Simulation summary

[MACE-MPA-0 (machine-learned potential)] Pt-Ag compound PtAg3 in #166: formation energy = 0.0 eV per atom
[r2SCAN+D3(BJ)] MgCdZnSe3 (magnesium cadmium zinc selenide) in #44: formation energy = -1.0 eV per atom
[r2SCAN meta-GGA] Nb-Mo-Ru compound Nb5Mo4Ru in #123: formation energy = -0.2 eV per atom
[LAK] Mg-Pd-Ga compound Mg3PdGa in #59 (remark: doubtful: it includes the strain energy of another functional's geometry): formation energy = -0.3 eV per atom
[SCAN] ScGaO3 in P63cm (remark: doubtful: it includes the strain energy of another functional's geometry): formation energy = -3.0 eV per atom
[DFT (PBEsol)] Co-Pd-Al compound CoPd4Al5 in #123: formation energy = -0.8 eV per atom
[r2SCAN+SOC] WMo4Si3 in I4/mcm (remark: doubtful: it includes the strain energy of another functional's geometry): formation energy = -0.4 eV per atom
[HSE06 hybrid DFT] Sr-Ag-Al compound SrAgAl6 in #123: formation energy = -0.2 eV per atom
[HSE06 hybrid DFT] AgLiCs2Br3Cl in #99: formation energy = -1.6 eV per atom
[r2SCAN meta-GGA] Pd4CoNi3Ge4 (palladium cobalt nickel germanide) in #121: formation energy = -0.4 eV per atom
[r2SCAN meta-GGA] Zr-Ir compound ZrIr in #63: formation energy = -1.0 eV per atom
[MS1] Ta-Mo-Fe compound Ta2Mo3Fe in #166 (remark: doubtful: it includes the strain energy of another functional's geometry): formation energy = 0.1 eV per atom
[MS-PBEl] Mg-Au-Ag compound Mg2AuAg in #225 (remark: doubtful: it includes the strain energy of another functional's geometry): formation energy = -0.5 eV per atom
[DFT (PBEsol)] Al4AuCuCo4Ir2Mn4 in #121: formation energy = -0.3 eV per atom
[PET-OMat-S (machine-learned potential)] Ta-V compound Ta6V7 in #166: formation energy = -0.1 eV per atom
[PET-OMat-S (machine-learned potential)] Zr2VMnGe2 (zirconium vanadium manganese germanide) in #115: formation energy = -0.6 eV per atom
[r2SCAN+rVV10] Pd13Te3 in Fd-3m: formation energy = -0.2 eV per atom
[PET-OMat-S (machine-learned potential)] La-Ni-Ga compound La2Ni2Ga in #127: formation energy = -0.4 eV per atom
[r2SCAN+D3(BJ)] Hf2O (hafnium oxide) in #58: formation energy = -1.9 eV per atom
[PET-OMat-S+D3(BJ) (machine-learned potential)] NaLi2LaP2 (sodium lithium lanthanum phosphide) in #164: formation energy = -1.0 eV per atom
[DFT (PBEsol)] ScRhCuSi2 (scandium rhodium copper silicide) in #119: formation energy = -0.8 eV per atom
[SevenNet-0 (machine-learned potential)] CsIO3 in Pmn21: formation energy = -1.0 eV per atom; vs measured: CsIO3 (phase not stated): formation enthalpy -526.3 kJ/mol (298 K)
[HSE06 hybrid DFT] AgBi2F8 (silver bismuth fluoride) in #12 (remark: doubtful: it includes the strain energy of another functional's geometry): formation energy = -2.0 eV per atom
[r2SCAN+rVV10] AlIn5P4Sb2 in #6 (remark: doubtful: it includes the strain energy of another functional's geometry): formation energy = -0.3 eV per atom